Simulation summary

Q: What does r²SCAN with HSE06's shift give for amorphous Al83Si17 oxide (remark: a learned potential made the glass)?
A: The theoretical optical band gap E_g from the Tauc plot is 5.79 eV and the RI at 633 nm is 1.645.

Task: estimate the r²SCAN with HSE06's shift result for a-Te0.59Ge0.36Ag0.05 (remark: a learned potential made the glass; this method failed a lab check: Tauc gap, between like materials).
Answer: theoretical optical band gap E_g from the Tauc plot 0.451 eV

Q: What does r²SCAN with HSE06's shift give for a-Ti0.4Al0.33Hf0.27O1.83 (remark: a learned potential made the glass)?
A: The theoretical optical band gap E_g from the Tauc plot is 4.32 eV and the RI at 633 nm is 2.083.

Q: What does r²SCAN with HSE06's shift give for amorphous Si89B6Al5 oxynitride with 45% N (remark: a learned potential made the glass)?
A: The theoretical optical band gap E_g from the Tauc plot is 5.42 eV and the RI at 633 nm is 1.720.

Task: estimate the r²SCAN with HSE06's shift result for amorphous Al0.84Hf0.11Ba0.05O1.25N0.19 (remark: a learned potential made the glass).
Answer: theoretical optical band gap E_g from the Tauc plot 5.08 eV and RI at 633 nm 1.799

Task: estimate the r²SCAN with HSE06's shift result for amorphous SnO2-Ga2O3-WO3 (molar ratio 78:9.9:12.1) (remark: a learned potential made the glass).
Answer: theoretical optical band gap E_g from the Tauc plot 3.01 eV and RI at 633 nm 2.056

Task: estimate the r²SCAN with HSE06's shift result for amorphous Ta54Ti46 oxide (remark: a learned potential made the glass).
Answer: theoretical optical band gap E_g from the Tauc plot 4.25 eV and RI at 633 nm 2.241

Q: What does r²SCAN with HSE06's shift give for a-Zr0.6La0.4O1.8 (remark: a learned potential made the glass)?
A: The theoretical optical band gap E_g from the Tauc plot is 5.21 eV and the RI at 633 nm is 2.115.